We ran r2SCAN+D3(BJ) on Be substituting for Si in Mg2SiO4 [P-3m1] (1 in 6) and found that its M_tot per cell is 2 μB and its largest on-site spin moment is 0.465 μB.
When a 2D sheet of SnWMoS6 [No. 8] (2-layer) is calculated with HISS+SOC, the CBM effective mass is 1.50 m0.
We ran BEEF-vdW on a neutral H interstitial defect in NaBe4As3 [No. 123] (supercell of 64 atoms) (remark: doubtful: differences from other cells or methods may come from unequal k-meshes, smearings or other settings) and found that its largest on-site spin moment is 0.252 μB.
When YFe4P10Se2 [P1] (far pair) is calculated with DFT-PBEsol, the calculated E_LUMO − E_HOMO is 0.000 eV.
We ran HSEsol on HfMoCN [No. 157] and found that its electronic DOS in a window of about ±0.4 eV centered on the Fermi energy is 0.330 states/eV per atom.
We ran DFT (LDA) on InAu2Sb(100) [No. 59] (8.7-Å-thick slab) and found that its calculated Eg is 0.0 eV.
We ran vdW-DF-cx on Mn3CrGa2 [Amm2] (remark: doubtful: it includes the strain energy of another functional's geometry) and found that its mixing energy relative to Mn2Ga and Cr2Ga in the I4/mmm structure is -16.48 meV/atom.
When a neutral Zr-on-Ti antisite (site 1 of 2) in ZrTi4N2 [R-3m] (28-atom cell) is calculated with hybrid DFT (HSE06), the electronic DOS in a window of about ±0.4 eV centered on the Fermi energy is 0.637 states/eV per atom.
When substitutional Cd on the Al site in LaNiAl [No. 14] (1-in-8 replacement) is calculated with DFT-PBEsol, the substitution energy E_sub is 0.8 eV.
We ran optB88-vdW on substitutional Pb on the P site in a sheet of LiAlP2S6 (1-in-8 replacement) and found that its conduction band minimum below the vacuum level is 6.0 eV.
When a neutral missing Bi atom (site 1 of 2) in RbKSn2Bi2 [No. 156] (supercell of 24 atoms) is calculated with r2SCAN+rVV10 (remark: doubtful), the M_tot per cell is 1.042 μB.
We ran DFT-PBEsol on Nb2Co3Ag(010) [No. 40] (12.4-Å-thick slab) and found that its E_surf is 2.4 J/m2.